* cubic ordered IrGe0.5Si0.5 (space group Fm-3m, No. 225): PBEsol formation energy -0.13 eV per atom
* TiO2(B) (space group C2/m, No. 12): PBEsol formation energy -3.16 eV per atom [expt.: TiO2 (phase not stated): formation enthalpy -944 kJ/mol (298 K)]
* tetragonal ZrV2C3 (space group I4/mmm, No. 139): r2SCAN formation energy -0.55 eV per atom
* cubic LiIrAl2 (space group Fm-3m, No. 225): PET-OMAD-S (machine-learned potential) formation energy -0.70 eV per atom
* LiBeSb (space group P4/nmm): LDA formation energy -0.24 eV per atom
* rhombohedral ordered Mg0.5Zn0.5Se (space group R3m, No. 160): PET-OMAD-S (machine-learned potential) formation energy -0.93 eV per atom
* fluorite-type LaH2 (space group Fm-3m, No. 225): PET-MAD-S 1.6 (machine-learned potential) formation energy -0.71 eV per atom [expt.: formation enthalpy -49.6 kcal/mol (from dissociation pressures)]
* orthorhombic TaPd2 (space group Immm, No. 71): r2SCAN+rVV10 formation energy -0.47 eV per atom
* hexagonal KSnP (space group P63mc, No. 186): rSCAN (remark: doubtful: it includes the strain energy of another functional's geometry) formation energy -0.44 eV per atom
* Al3P2N (space group P3m1): PET-OMat-S (machine-learned potential) formation energy -0.61 eV per atom
* trigonal PdAuSnSb (space group P3m1, No. 156): WC formation energy -0.26 eV per atom
* tetragonal HfRhCoAl (space group P4mm, No. 99): r2SCAN formation energy -0.69 eV per atom
* trigonal ordered In0.5Al0.5P (space group P3m1, No. 156): PBEsol formation energy -0.36 eV per atom
* 2H-AlP: PET-OMAD-S (machine-learned potential) formation energy -0.56 eV per atom [expt.: AlP (zincblende, F-43m): formation enthalpy -164.4 kJ/mol (298.15 K)]
* A15 Nb3Ga: PBE formation energy -0.19 eV per atom
* orthorhombic VTaN2 (space group Imm2, No. 44): PET-OMat-S (machine-learned potential) formation energy -1.21 eV per atom
* Ti4Al2CN (space group P-3m1): LDA (remark: doubtful: it includes the strain energy of another functional's geometry) formation energy -1.11 eV per atom
* tetragonal CuRhAl2 (space group P4/mmm, No. 123): RPBE formation energy -0.63 eV per atom
* monoclinic GaAl2AsSb2 (space group Cm, No. 8): PBEsol formation energy -0.19 eV per atom
* trigonal Au2CuIn (space group P3m1, No. 156): r2SCAN formation energy 0.05 eV per atom
* hexagonal W2TaC3 (space group P-6m2, No. 187): PBE formation energy -0.22 eV per atom
* tetragonal ordered Hf0.25Zr0.75C (space group P4/mmm, No. 123): PET-MAD-S 1.6 (machine-learned potential) formation energy -1.07 eV per atom
* rock salt CdSe: PBEsol formation energy -0.47 eV per atom [expt.: CdSe (hexagonal, P63mc): formation enthalpy -0.7504 eV/atom (298 K)]
* NbIr3 (space group Pm-3m): PBEsol formation energy -0.62 eV per atom